Calculated properties

crystal; space group; system; theory; remark; ⁷Li isotropic hyperfine coupling constant [MHz]; anisotropic ⁷Li hyperfine constant b (A∥ = a + 2b) [MHz]; quadrupole coupling constant χ(⁷Li) [MHz]; integrated spin magnetization in the atom's Voronoi volume [electrons]
alpha-quartz SiO2; No. 154; Li_{i}–Vac_{Si} pair, charge -2, spin 1/2, about C1 symmetry, nucleus: Li with 4 O at 1.79 to 1.89 Å, part of the defect, 1.89 Å from the atom with the most spin; r²SCAN on HSE06 geometries; HSE06, which gave the structure, may spread the hole too far; -5.09; 2.25; -0.23; -0.005
m-HfO2; -; Li_{Hf}, charge -2, spin 1/2, about C1 symmetry, nucleus: Li with 5 O at 1.93 to 2.27 Å, part of the defect, 2.18 Å from the atom with the most spin; hybrid DFT (HSE06); this charge is never the stable one; -1.69; 2.16; -0.08; -0.003
InGaZnO4; No. 10; N_{O}–Li_{Zn} pair, Ga and Zn ordered in rows, charge +1, spin 1/2, on the O site with 2 Ga and 2 Zn at a mean 2.03 Å, about C1 symmetry, nucleus: Li with 4 O at 1.85 to 2.05 Å, part of the defect, 3.1 Å from the atom with the most spin; DD-PBE0 on HSE06 geometries; this charge is never the stable one; -0.07; 0.65; -0.11; 0.000
wurtzite GaN; No. 186; Li_{Ga}, charge +1, spin 3/2, about Cs symmetry, nucleus: Li with 4 N at 1.95 to 2.20 Å, part of the defect, 2.13 Å from the atom with the most spin; PBEsol on HSE06 geometries; "a lower, rearranged state exists; the ground state is unsure"; -5.32; -0.33; 0.14; 0.058
B4 ZnO; -; Vac_{Zn}–Li_{Zn} pair, charge -2, spin 1/2, about C1 symmetry, nucleus: Li with 4 O at 1.92 to 1.98 Å, part of the defect, 1.98 Å from the atom with the most spin; DD-PBE0 on HSE06 geometries; -; -3.15; 3.00; -0.13; -0.002